Calculated properties

Measurements on CuFeO2 (R-3m) find an ordered moment of 4.4 μB (delafosite, for Fe). rhombohedral copper(I) ferrite was studied in HSEsol, where its μ_spin(Fe) equals 4.03 μB. Au3InSn3 (space group R-3) was studied in r2SCAN, where its V_zz at the Au nucleus equals 10.8 ×10²¹ V/m², its Au quadrupolar asymmetry parameter η_Q equals 0.65, its magnitude of the Au quadrupole coupling constant equals 143 MHz and its highest pure quadrupole resonance frequency of gold equals 76.5 MHz. Within r2SCAN, BaPt(PO4)2 (space group C2/m) (at 300 K) is found to have a median phonon lifetime (heat-carrying modes, minimum-κ direction) of 3.9 ps. Sn2Pt2BaLi (space group P-3m1) was studied in r2SCAN, where its Pt quadrupolar asymmetry parameter η_Q equals 0.00.